First-principles data

Formula & Space group & System & Functional & Remark & Result & measured \\
\hline
MgLa2Cu3Zn4 & P-4m2 & neutral Cu_Mg center, simulation box of 40 atoms & r2SCAN+SOC & - & average DOS within approximately ±0.4 eV of the Fermi level 0.672 states/eV per atom & - \\
SrCa2N2(11-20) surface & P-3m1 & 11.8 Å thick film & DFT (LDA) & - & E_vac − E_VBM 3.09 eV & - \\
EuFe4Sb12 & Im-3 & - & DFT (r2SCAN) & not the ground state & average DOS within approximately ±0.4 eV of the Fermi level 0.782 states/eV per atom; spin polarization around the Fermi energy 2.62 %; highest spin magnetic moment among all atomic sites 6.821 Bohr magnetons & - \\
Y2Ir4RhB4 & Fmmm & C_B center, 25% C doping & r2SCAN-L & doubtful: the average over energy may be far from the value at the Fermi level itself, and can even change the other way & average DOS within approximately ±0.4 eV of the Fermi level 0.334 states/eV per atom & - \\
Ca2N2I(010) surface & C2/c & 6.1 Å thick film & hybrid DFT (HSE06) & doubtful: this k-mesh is coarse for a metal & WF 2.34 eV & - \\
Ba3SrAg & Pm-3m & - & DFT-PBEsol & - & compression modulus 15 GPa & - \\
RbGeSbBr6 & P312 & neutral V_Br center, 27-atom host supercell, chemical potentials taken from the elemental phases & hybrid DFT (HSE06) & doubtful: it includes the strain energy of another functional's geometry & E_f 1.63 eV & - \\
Cs3RbK2Sb2 & P3m1 & Ba_K center (site 1 of 2), 1-in-8 replacement & DFT (r2SCAN) & doubtful: the moment doesn't fit the electron count, so bands are partly filled on this k-mesh & calculated largest spacing between adjacent energy levels near the Fermi level 0.261 eV; calculated energy gap between occupied and unoccupied states 0.000 eV & - \\
Zr4ZnIn(110) surface & C2/m & 14.5 Å thick film & HISS & - & average DOS within approximately ±0.2 eV of the Fermi level 0.410 states/eV per atom & - \\
Hg3STe2(010) surface & Cmc21 & 3.8 Å thick film & DFT (r2SCAN) & - & CBM depth below vacuum 4.15 eV & - \\
NbTi5Si6 & Immm & neutral C interstitial, 24-atom cell & DFT (r2SCAN) & - & maximum host-atom displacement 0.393 angstrom & - \\
MnRuRhGe & F-43m & - & PET-OMat-S (machine-learned potential) & - & mean atomic volume 13.8 Å3/atom & - \\
La9In3N2 & P-3m1 & Sn substituting for In (site 2 of 2), 1 in 6 & AM05 & doubtful: it includes the strain energy of another functional's geometry & substitutional energy -0.72 eV & - \\
IrRhAl2(110) surface & Fm-3m & 4.2 Å thick film & r2SCAN+SOC & - & average DOS within approximately ±0.2 eV of the Fermi level 0.626 states/eV per atom & - \\
alpha-copper indium diselenide & - & - & CAM-B3LYP & - & calculated largest spacing between adjacent energy levels near the Fermi level 3.332 eV; calculated energy gap between occupied and unoccupied states 3.332 eV & band gap = 1.02 eV (chalcopyrite, 300 K) \\
ScCu2Si(001) surface & Cmcm & 6.3 Å thick film & hybrid DFT (HSE06) & doubtful: it includes the strain energy of another functional's geometry & surface energy γ 1.61 J m-2 & - \\
YNb2Pd9 & P4/mmm & Ta_Nb center, 1-in-8 replacement & DFT (r2SCAN) & - & lattice parameter a 3.984 angstrom; lattice parameter c 12.02 angstrom; average distance from the dopant site to its 12 nearest neighbors 2.778 angstrom; ΔV/V (per-atom volumes) -0.028 % & - \\
InGa2Al5As8 & Cm & - & DFT (r2SCAN) & - & lattice parameter a 26.54 angstrom; cell parameter along the b axis 4.050 angstrom; lattice parameter c 7.023 angstrom & - \\
double perovskite Pb2CoTeO6 & C2/m & neutral V_O center (site 1 of 2), 30-atom host supercell, chemical potentials taken from the elemental phases & DFT-PBEsol & - & E_f 2.19 eV & - \\
In5Ge & Cmmm & - & hybrid DFT (HSE06) & - & calculated band-gap energy 0.00 eV & - \\
Cu2GeTe3 & Fdd2 & - & DFT (r2SCAN) & - & average DOS within approximately ±0.4 eV of the Fermi level 0.216 states/eV per atom & - \\
Re4Al11 & P-1 & - & DFT (r2SCAN) & - & lattice parameter a 5.130 angstrom; cell parameter along the b axis 5.168 angstrom; lattice parameter c 8.941 angstrom & - \\
WPtAg & P4/nmm & - & DFT-PBEsol & - & mean atomic volume 15.7 Å3/atom & - \\
ZrIr5 & P2/m & - & DFT (LDA) & - & average DOS within approximately ±0.4 eV of the Fermi level 0.856 states/eV per atom & - \\